DFT results

formula & space group & theory & mean density of states in a window of roughly ±0.4 eV centred on EF [states/eV per atom] \\
\hline
TaW₃S₈ & P6̄m2, hexagonal & PBEsol & 0.174 \\